orthorhombic Hf0.5Zr0.5O2 between TiN(111) electrodes, model's 2 Ti atoms bonded to three N and one O in the electrode in a stack
functional: PBEsol on r2SCAN geometries
remark: atoms' shifts narrowly missed their lab check; one small model of the interface; the stack's own moments are left out
average Ti 2p core-level shift in the initial-state approximation, relative to the mean binding energy inside the electrode: -0.61 eV
min. initial-state Ti 2p BE shift vs. the mean BE inside the electrode: -0.67 eV
upper end of the range of initial-state Ti 2p XPS shifts relative to the mean line within the electrode: -0.55 eV